r2SCAN meta-GGA run on MgO (Fm-3m), N on O's site next to a vacancy of O finished: metastable transition level above valence band (+4/+3) = -1.07 eV, metastable transition level above valence band (+3/+2) = -0.51 eV
r2SCAN with HSE06 band edges run on RTP (rubidium titanyl phosphate), O_i finished: emission width at 300 K (electron capture at charge +1) = 0.85 eV
r2SCAN with HSE06 band edges run on wadeite (K2ZrSi3O9), N_O, Wyckoff position 6h (0.48, 0.39, 0.25) (remark: further charges may be stable) finished: unpaired electrons (charge 0) = 1, unpaired electrons (charge -1) = 0.00
PBE0 run on ordered Hf0.5Zr0.5O2 (No. 7), nearest-neighbor W_Hf–La_Hf pair, chemically ordered alloy finished: metastable transition level above valence band (-2/-3) = 5.42 eV
HSE06 hybrid DFT run on alpha-quartz silica, nearest-neighbor S_O–Hf_Si pair (remark: some electrons of Hf_Si–S_O(-2) may be the host's own; the host may rearrange around Hf_Si–S_O(-2)) finished: net spin moment (charge -2) = 0 μB
r2SCAN with HSE06 band edges run on wurtzite beryllium selenide, Cu_i finished: emission width at 300 K (hole capture at charge 0) = 0.37 eV
r2SCAN with HSE06 band edges run on La3MgAlS7 (P63), Mg vacancy, in the growth that favours it most (remark: further charges may be stable) finished: formation energy with Fermi level in mid gap = -0.41 eV
r2SCAN meta-GGA run on C15 NpOs2(111) surface, top layer half a plane of Os, then Np finished: surface energy = 2.15 J/m²
r2SCAN meta-GGA run on h-boron nitride (No. 194), nearest-neighbor B_N–B_N pair finished: transition level above valence band (+1/0) = 0.38 eV, transition level above valence band (0/-1) = 3.27 eV, transition level above valence band (-1/-2) = 4.41 eV
r2SCAN with HSE06 band edges run on Sr3GeO5 (P4/ncc), Sb on Ge's site (remark: further charges may be stable) finished: zero phonon line (hole capture at charge -1) = 2.48 eV, relaxation energy (hole capture at charge -1) = 1.09 eV, mean phonon energy (hole capture at charge -1) = 47 meV, lower bound on the Huang Rhys factor (hole capture at charge -1) = 23.1, classical barrier to nonradiative capture (hole capture at charge -1) = 0.44 eV, emission peak if radiative (hole capture at charge -1) = 1.38 eV
r2SCAN meta-GGA run on Ruddlesden-Popper Sr3Fe2O7(101) surface, top layer O, then FeO, O and Sr and, on the other side, top layer FeO, then O and Sr finished: mean surface energy = 1.16 J/m², mean tensile surface stress averaged over directions = 1.1 N/m
r2SCAN meta-GGA run on φ-Mn3Al10, dilute As solute (remark: it replaces Al; with a chemical potential of -0.1 eV for the replaced atom) finished: heat of solution from its element = 0.32 eV
r2SCAN meta-GGA run on silicon, interstitial titanium (Ti_i) diffusion, diamond-cubic, q=0, unpaired electrons: 2 finished: migration barrier (in all three dimensions) = 1.86 eV
r2SCAN meta-GGA run on SrTi(PO4)2(100) surface (No. 12), top layer O, then O finished: filled surface states above valence top = 1.37 eV, tensile surface stress averaged over directions = 0.8 N/m
HSE06 hybrid DFT run on tungsten diselenide (No. 194), interstitial zinc (Zn_i) diffusion, bulk 2H, q=+2 finished: migration barrier (within the (0 0 1) plane) = 0.50 eV
r2SCAN+rVV10 with HSE06 band edges run on ordered Cd0.25Zn0.75Se (No. 115), Se_Zn, Wyckoff 1d, x = 0, y = 0, z = 0.5 finished: transition level above valence band (-1/-2) = 1.73 eV, transition level below conduction band (-1/-2) = 0.38 eV